DFT results

CuFeIrO6 (P-31c) was studied in r2SCAN+U, where its atomic volume equals 10.2 Å³ per atom.